Simulation summary

| Crystal | Space group | Case | Theory | Remark | Result |
|---|---|---|---|---|---|
| W2TiB2 | P4/mbm | - | r2SCAN meta-GGA | - | ΔH_f -0.61 eV per atom |
| tetragonal Ni₂Rh₂AsP | P4mm | - | DFT (PBEsol) | - | atomic volume 12.3 Å^3/atom |
| MgGeN2 | P63/mmc | - | r2SCAN meta-GGA | - | lowest zone-center optical phonon frequency (negative if imaginary) -78.74 cm^-1 |
| orthorhombic manganese telluride | Cmc2₁ | uniaxial strain ∥ [100]: +2.4%, transverse dimensions constant | LMBJ | - | net magnetic moment μ 0.00 μB/atom |
| tetragonal AuNi | P4/nmm | - | PET-OMat-S (machine-learned potential) | without LO-TO splitting | highest Γ-point phonon frequency 232 cm^-1 |
| In3Al2GaP6 | C2/m | - | HISS | - | density of states N(E) averaged over approximately E_F ± 0.4 eV 0.338 states/eV per atom; highest Gamma-point phonon wavenumber of the calculated cell 296.3 cm^-1 |
| monoclinic AlIn₃Sb₃As | Cm | - | EV93 | - | calculated E_g 0.44 eV |
| tetragonal CuRuLa₂C | P4/mmm | - | vdW-DF | doubtful: it includes the strain energy of another functional's geometry | ΔH_f -0.27 eV per atom |